Simulation summary

2D heterostructure PbI2/PdS2; r²SCAN+rVV10; interfacial binding energy (Eb): 11.0 meV Å⁻²; vertical distance between the layers: 3.43 Å; interface dipole potential step: -0.0554 eV
WS2 on arsenene; r²SCAN+rVV10; interfacial binding energy (Eb): 14.3 meV Å⁻²; vertical distance between the layers: 3.53 Å; interface dipole potential step: 0.00391 eV
2D heterostructure WSeTe/ZrS2; r²SCAN+rVV10 (remark: unreliable, as it has next to no gap); interfacial binding energy (Eb): 16.5 meV Å⁻²; vertical distance between the layers: 3.56 Å; interface dipole potential step: -0.601 eV
2D heterostructure CdPSe3/MoTe2; r²SCAN+rVV10; interfacial binding energy (Eb): 14.8 meV Å⁻²; vertical distance between the layers: 3.73 Å; interface dipole potential step: -0.0182 eV
2D heterostructure BiITe/PtTeS; r²SCAN+rVV10; interfacial binding energy (Eb): 14.0 meV Å⁻²; vertical distance between the layers: 3.36 Å; interface dipole potential step: -0.341 eV
2D heterostructure GeBi2Te4/In2Se3-down; r²SCAN+rVV10; interfacial binding energy (Eb): 13.0 meV Å⁻²; vertical distance between the layers: 3.59 Å; interface dipole potential step: 0.000237 eV
WSeTe on CdI2; r²SCAN+rVV10; interfacial binding energy (Eb): 12.7 meV Å⁻²; vertical distance between the layers: 3.90 Å; interface dipole potential step: 0.0276 eV
MgI2 on PbFI; r²SCAN+rVV10; interfacial binding energy (Eb): 9.01 meV Å⁻²; vertical distance between the layers: 3.82 Å; interface dipole potential step: -0.0428 eV
2D heterostructure CaI2/PtSe2; r²SCAN+rVV10; interfacial binding energy (Eb): 10.2 meV Å⁻²; vertical distance between the layers: 3.68 Å; interface dipole potential step: -0.118 eV
2D heterostructure LaOBr/PtO2; r²SCAN+rVV10; interfacial binding energy (Eb): 13.0 meV Å⁻²; vertical distance between the layers: 3.02 Å; interface dipole potential step: -0.114 eV
2D heterostructure BN/BiOBr; r²SCAN+rVV10; interfacial binding energy (Eb): 13.4 meV Å⁻²; vertical distance between the layers: 3.43 Å; interface dipole potential step: -0.0582 eV
2D heterostructure WS2/In2Se3-oct; r²SCAN+rVV10; interfacial binding energy (Eb): 15.5 meV Å⁻²; vertical distance between the layers: 3.41 Å; interface dipole potential step: -0.146 eV
2D heterostructure PtSe2/phosphorene; r²SCAN+rVV10; interfacial binding energy (Eb): 18.5 meV Å⁻²; vertical distance between the layers: 3.38 Å; interface dipole potential step: 0.0390 eV
2D heterostructure WSe2/ZrNCl; r²SCAN+rVV10; interfacial binding energy (Eb): 14.5 meV Å⁻²; vertical distance between the layers: 3.49 Å; interface dipole potential step: 0.0637 eV
2D heterostructure BiOI/WSi2N4; r²SCAN+rVV10; interfacial binding energy (Eb): 15.6 meV Å⁻²; vertical distance between the layers: 3.52 Å; interface dipole potential step: 0.0541 eV
MgI2 on CdI2; r²SCAN+rVV10; interfacial binding energy (Eb): 8.89 meV Å⁻²; vertical distance between the layers: 3.84 Å; interface dipole potential step: -0.0202 eV
2D heterostructure W0.25Mo0.75S2/MoS2; r²SCAN+rVV10; interfacial binding energy (Eb): 17.7 meV Å⁻²; vertical distance between the layers: 3.40 Å; interface dipole potential step: 0.00284 eV
GeS on BiOI; r²SCAN+rVV10; interfacial binding energy (Eb): 14.3 meV Å⁻²; vertical distance between the layers: 3.49 Å; interface dipole potential step: 0.0890 eV
2D heterostructure GeS/MoTe2; r²SCAN+rVV10; interfacial binding energy (Eb): 19.5 meV Å⁻²; vertical distance between the layers: 3.48 Å; interface dipole potential step: 0.0891 eV
2D heterostructure CH/MoSi2N4; r²SCAN+rVV10; interfacial binding energy (Eb): 16.9 meV Å⁻²; vertical distance between the layers: 2.68 Å; interface dipole potential step: 0.0743 eV
2D heterostructure HfSeS/BiITe; r²SCAN+rVV10; interfacial binding energy (Eb): 12.3 meV Å⁻²; vertical distance between the layers: 3.52 Å; interface dipole potential step: 0.0522 eV
2D heterostructure BiBrTe/In2Se3-tet; r²SCAN+rVV10; interfacial binding energy (Eb): 11.7 meV Å⁻²; vertical distance between the layers: 3.60 Å; interface dipole potential step: -0.0233 eV
2D heterostructure WSeS/PtTeS; r²SCAN+rVV10; interfacial binding energy (Eb): 16.4 meV Å⁻²; vertical distance between the layers: 3.28 Å; interface dipole potential step: -0.141 eV
2D heterostructure SnS2/MoSi2N4; r²SCAN+rVV10; interfacial binding energy (Eb): 16.1 meV Å⁻²; vertical distance between the layers: 3.34 Å; interface dipole potential step: 0.0982 eV
2D heterostructure BiTeCl/BiClTe; r²SCAN+rVV10; interfacial binding energy (Eb): 9.59 meV Å⁻²; vertical distance between the layers: 3.46 Å; interface dipole potential step: 0.0194 eV
2D heterostructure WTeSe/MoSTe; r²SCAN+rVV10; interfacial binding energy (Eb): 17.9 meV Å⁻²; vertical distance between the layers: 3.75 Å; interface dipole potential step: 0.0902 eV
2D heterostructure InOBr/phosphorene; r²SCAN+rVV10; interfacial binding energy (Eb): 12.4 meV Å⁻²; vertical distance between the layers: 3.52 Å; interface dipole potential step: -0.0489 eV
PtSSe on MgAl2Se4; r²SCAN+rVV10; interfacial binding energy (Eb): 12.8 meV Å⁻²; vertical distance between the layers: 3.56 Å; interface dipole potential step: 0.103 eV
2D heterostructure W0.75Mo0.25Te2/HfSe2; r²SCAN+rVV10 (remark: unreliable, as it has next to no gap); interfacial binding energy (Eb): 15.6 meV Å⁻²; vertical distance between the layers: 3.67 Å; interface dipole potential step: -0.135 eV
GaS on WS2; r²SCAN+rVV10; interfacial binding energy (Eb): 15.1 meV Å⁻²; vertical distance between the layers: 3.49 Å; interface dipole potential step: -0.0359 eV
ZnPS3 on In2Se3-up; r²SCAN+rVV10; interfacial binding energy (Eb): 12.8 meV Å⁻²; vertical distance between the layers: 3.50 Å; interface dipole potential step: -0.0788 eV
2D heterostructure W0.5Mo0.5Se2/MoSe2; r²SCAN+rVV10; interfacial binding energy (Eb): 17.3 meV Å⁻²; vertical distance between the layers: 3.55 Å; interface dipole potential step: 0.00782 eV